a Mg$_3$CdTe$_4$(114) slab [P$\bar{4}$m2, no. 115] (Mg$_3$CdTe$_4$ termination above Mg$_3$CdTe$_4$) was studied in r2SCAN+rVV10, where its perpendicular relaxation of the outermost tellurium atoms away from the slab's central plane equals 0.20 Å, its perpendicular relaxation of the outermost magnesium atoms away from the slab's central plane equals -0.52 Å and its perpendicular relaxation of the outermost cadmium atoms away from the slab's central plane equals -0.58 Å.

Within r2SCAN+rVV10, a C$_6$H$_2$Cl$_3$OTl(20$\bar{1}$) slab [C2/c, no. 15] (HCl (out of TlHOCl) termination above C, C, Cl (out of HCl), C, C, H (out of HCl), C, C, TlO (out of TlHOCl) and Cl) is found to have a perpendicular relaxation of the outermost chlorine atoms away from the slab's central plane of 0.07 Å and a perpendicular relaxation of the outermost hydrogen atoms away from the slab's central plane of -0.02 Å.

Within r2SCAN+U, an orthorhombic bismuth chromite(010) slab (a half-occupied layer of BiO termination above O) is found to have a perpendicular relaxation of the outermost bismuth atoms away from the slab's central plane of 0.05 Å and a perpendicular relaxation of the outermost oxygen atoms away from the slab's central plane of -0.17 Å.

a hexagonal perovskite barium nickel trioxide(20$\bar{2}$1) slab (a half-occupied layer of Ni termination above O) was studied in r2SCAN+U, where its perpendicular relaxation of the outermost nickel atoms away from the slab's central plane equals -0.39 Å.

a SrRh$_6$SiAs$_3$(11$\bar{2}$0) slab [P$\bar{6}$m2, no. 187] (As termination above 2 Rh) was studied in r2SCAN meta-GGA, where its perpendicular relaxation of the outermost arsenic atoms away from the slab's central plane equals 0.04 Å.

an A15 triniobium germanide(211) slab [Pm$\bar{3}$n, no. 223] (Nb termination above NbGe) was studied in r2SCAN meta-GGA, where its perpendicular relaxation of the outermost niobium atoms away from the slab's central plane equals -0.25 Å.

an AgRhF$_6$(10$\bar{1}$) slab [P$\bar{1}$, no. 2] (F termination above 2 F) was studied in r2SCAN meta-GGA, where its perpendicular relaxation of the outermost fluorine atoms away from the slab's central plane equals 0.11 Å.

Within r2SCAN meta-GGA, a SmCuP$_2$(105) slab [I4/mmm, no. 139] (a half-occupied layer of P termination above Cu) is found to have a perpendicular relaxation of the outermost phosphorus atoms away from the slab's central plane of -0.10 Å.